With r2SCAN meta-GGA, we obtain for the (001) surface of orthorhombic strontium metaborate (SrB2O4) [Pbcn] (O-terminated, with B beneath) a filled surface states above valence top of 0.22 eV, an empty surface states below conduction bottom of 0.20 eV and a tensile surface stress averaged over directions of 0.4 N/m. With r²SCAN+rVV10 with HSE06 band edges, we obtain for an aluminum substitutional on germanium in monoclinic CdCu2GeSe2Te2 [C2] a transition level above valence band (0/-1) of 0.04 eV and a transition level below conduction band (0/-1) of 0.75 eV. With r²SCAN with HSE06 band edges, we obtain for hydrogen at an interstitial site in monoclinic Cu3KTe2 [C2/m] (in the growth that favours it most) a formation energy with Fermi level in mid gap of 1.00 eV. With HSE06 hybrid DFT, we obtain for the (100) surface of tetragonal BaLa2O5Pt [P4/mbm] (La-terminated, with 2 O beneath, from the bulk band edges) (remark: The ionisation energy lies outside the usual range, so it may be wrong) an ionization potential of 2.0 eV. With r2SCAN meta-GGA, we obtain for the (110) surface of ScPd2Ga [Fm-3m] (ending in ScPd2Ga over ScPd2Ga) an outer atoms move out from slab middle (Sc) of 0.06 Å, an outer atoms move out from slab middle (Pd) of -0.13 Å and an outer atoms move out from slab middle (Ga) of -0.03 Å. With r²SCAN with HSE06 band edges, we obtain for As vacancy in MgAs4 [P41212] (site 8b at 0.02 0.9 0.13) (remark: further charges may be stable) a transition level above valence band (+1/-1) of 0.86 eV and a transition level below conduction band (+1/-1) of 0.61 eV. With r²SCAN with HSE06 band edges, we obtain for a fluorine substitutional on sulfur in orthorhombic AgBHg2S4 [Pmn21] (site 4b at 0.21 0.68 0.58, in the growth that favours it most) a formation energy with Fermi level in mid gap of 0.52 eV. Calculations on a carbon substitutional on oxygen in orthorhombic N2O3Zr3 [Cmcm] (site 4c at 0 0.75 0.25, in the growth that favours it most) with r²SCAN with HSE06 band edges (remark: further charges may be stable) yield a formation energy with Fermi level at valence band top (charge -2) of 7.54 eV. Calculations on a neutral selenium-site vacancy in zinc-blende cadmium selenide (Se-rich) with r²SCAN+rVV10 yield a unrelaxed formation energy of 3.64 eV and a change of net moment of 0.0 μB. With r²SCAN+rVV10 with HSE06 band edges, we obtain for a selenium substitutional on phosphorus in monoclinic germanium phosphide [C2/m] (site 4i at 0.04 0 0.33, in the growth that favours it most) a formation energy with Fermi level in mid gap of 0.82 eV. With r²SCAN+rVV10 with HSE06 band edges, we obtain for an indium-on-antimony antisite defect in orthorhombic Ba2InSbSe5 [Cmc21] (in the growth that favours it most) (remark: further charges may be stable; By its imaginary polar vibration the perfect crystal would distort at 0 K, and these numbers are for the undistorted form) a formation energy with Fermi level at valence band top (charge 0) of 0.25 eV, a formation energy with Fermi level at valence band top (charge -1) of 1.68 eV and a formation energy with Fermi level at valence band top (charge -2) of 2.97 eV. Calculations on He_i diffusion in monoclinic hafnium oxide (neutral charge state) with CCSD(T) embedded in RPA+ (remark: this method missed its lab check) yield a migration barrier (within the (1 0 0) plane) of 1.81 eV. Calculations on a calcium-site vacancy in orthorhombic calcium orthostannate (Ca2SnO4) [Pbam] with HSE06 hybrid DFT (remark: further charges may be stable) yield a transition level above valence band (+2/+1) of 0.84 eV, a transition level below conduction band (+2/+1) of 3.69 eV, a transition level above valence band (+1/-2) of 1.20 eV and a transition level below conduction band (+1/-2) of 3.33 eV. With r²SCAN with HSE06 band edges, we obtain for an oxygen-site vacancy in rhombohedral La6MoO12 [R-3] (site 18f at 0.04 0.18 0.89) (remark: further charges may be stable) an emission width at 300 K (hole capture at charge +1) of 0.61 eV. With HSE06 hybrid DFT, we obtain for the (0001) surface of 1T-hafnium disulfide [P-3m1] (S-terminated, with Hf beneath, from the bulk band edges) an ionization potential of 6.8 eV. With r2SCAN meta-GGA, we obtain for the (201) surface of tetragonal neodymium oxyhydride (NdHO) [P4/nmm] (H3O3-terminated, with HO beneath) an outer atoms move out from slab middle (H) of 0.10 Å and an outer atoms move out from slab middle (O) of -0.16 Å.